[DFT-r2SCAN] Zn3Be3Se5Te (P3m1): hole mass (harmonic mean over directions) = 0.386 m_e
[DFT-PBEsol] NaGeP (#160): hole mass (harmonic mean over directions) = 0.438 m_e, shear modulus (Hill average) = 27.50 GPa, Young's modulus (Hill average) = 67.92 GPa, elastic constant C11 = 110.5 GPa, elastic constant C12 = 23.34 GPa
[DFT-PBEsol] strontium aluminum bismuth oxide Sr2AlBiO6 (#87) (remark: doubtful): hole mass (harmonic mean over directions) = 1.664 m_e
[DFT-r2SCAN] gold aluminum selenide AuAlSe2 (#13): hole mass (harmonic mean over directions) = 0.434 m_e, highest zone-centre vibration of the computed cell = 375.0 cm⁻¹
[DFT-HSE06] magnesium zinc selenide MgZnSe2 (#166) (remark: doubtful): hole mass (harmonic mean over directions) = 0.522 m_e
[optPBE-vdW] PoTe3Cl4 (#8) (remark: doubtful): hole mass (harmonic mean over directions) = 1.635 m_e
[DFT-r2SCAN] magnesium mercury fluoride MgHgF4 (#123) (remark: doubtful): hole mass (harmonic mean over directions) = 2.524 m_e
[DFT-PBEsol] Ge2AlTaO6 (Pmm2) (remark: doubtful): hole mass (harmonic mean over directions) = 0.695 m_e